Simulation summary

According to CCSD(T)//ωB97X-D3(BJ), dissociative electron ionisation of an isolated Pt(CO)₂(OH₂) molecule into Pt(CO)(OH₂)⁺, neutral CO and 2 outgoing electrons (remark: not checked against measurements) has a 0 K thermochemical threshold energy of 9.04 eV. According to r2SCAN, an ordered alloy with Ca on 1 of 8 Al sites in AlN in P63mc (wurtzite structure, neutral Al7CaN8 cell of symmetry Cm, in tension along [0001], other stresses relaxed) (remark: the cell distorts with no load, and only one orientation of that was followed) has a total magnetization per 16-atom cell under 0% tensile strain of 1 μB, a total magnetization per 16-atom cell under 1% tensile strain of 1 μB, a total magnetization per 16-atom cell under 2.5% tensile strain of 1 μB, a total magnetization per 16-atom cell under 5% tensile strain of 1 μB, a total magnetization per 16-atom cell under 7.5% tensile strain of 1 μB and a total magnetization per 16-atom cell under 10% tensile strain of 1 μB. According to r2SCAN, InGaZnO₄ (space group R3m) doped with 3.1×10²¹ cm⁻³ Ge on 25% of the Ga sites (crystal with Ga and Zn in separate layers, periodic array of neutral dopants, at the undoped r2SCAN lattice, no spin-orbit coupling) (remark: not checked against measurements) has an Ω_cell × rms electron–dopant matrix element M_kk′ for k and k′ 1.12 Å⁻¹ apart at 2.69 eV from the band edge of 61 eV Å³. At the transition-state theory on rev-vdW-DF2//r²SCAN+rVV10 level, the reaction O-[C4H12NSi]* + HfCl4 → O-HfCl3* + [C4H12NSi]Cl at a full inhibitor layer of bis(dimethylamino)dimethylsilane (bound by SiMe2(NMe2)2 + H* → SiC4H12N* + C2H7N; 1.7 per nm²), less one molecule per cell, on amorphous HfO₂ with 6.7 OH/nm² (1.19 nm² cell, gas at 10 Pa) (remark: not checked against measurements; from a constrained structure, not a true saddle; one patch of a glass that a learned potential made; other bonds change too; with estimated vibrations) shows a log10 of the rate constant from the adsorbed state in s⁻¹ at 250 °C of -3.2. According to r²SCAN ΔSCF, the metal atom (of those within 4 Å) whose 1s level changes most at interstitial H (charge +1) in amorphous gallium zinc oxide with an atomic Ga:Zn ratio of 1:5 (remark: not checked against measurements; a learned potential made the glass; without the cell's charged background, about 0.2 eV higher per unit of positive charge; some sites include a lasting rearrangement of the glass) has an average Zn 2p chemical shift at 6 zinc sites from the mean zinc binding energy in the defect-free film of 0.20 eV, a lowest shift in Zn 2p core-electron binding energy (ΔCEBE) among 6 zinc sites, measured from the zinc mean in the defect-free film of -0.14 eV and a Zn 2p BE shift vs. the defect-free film's Zn mean (highest of 6 sites occupied by Zn) of 0.65 eV. At the r²SCAN+rVV10 level, a 4-layer stack of BN in Ab Ca Ac Ca stacking (sites lettered from the bottom, anions in capitals) shows an a (fixed at the monolayer value) of 2.498 Å. According to LAK on r²SCAN geometries, a Ga atom (bonded to 4 O; 1.91 Å from the defect) at an O vacancy (charge +2; the missing O was bonded to 1 In, 1 Ga and 2 Zn; nearest metals Ga at 1.9 Å, In at 2.1 Å, Zn at 2.5 Å, Zn at 2.5 Å and In at 3.7 Å) in melt-quenched amorphous InGaZnO₄ (quench rate 3 K/ps) (remark: such values missed their lab check; a learned potential made the glass) has a ⁷¹Ga QCC (C_Q) of 27.3 MHz. At the PBEsol ΔSCF on r²SCAN+rVV10 geometries level, a Sn atom (in C4H14N3Sn; bonded to 3 N, and to O of the surface) of the adsorbed product of the step O-Sn(NMe2)3* + NH3 → O-Sn(NH2)(NMe2)2* + HNMe2 (earlier: Sn(NMe2)4 binds at O-H and loses NMe2 as HNMe2) on hydroxylated α-cristobalite SiO₂(101) (single silanols, 4.9 OH/nm²) (coverage 0.61 per nm²) (remark: not checked against measurements; the product may have lower forms) shows a core-level Sn 3d5/2 binding-energy shift (relative to Sn bonded to 4 N in gaseous Sn(NMe2)4) of 1.20 eV.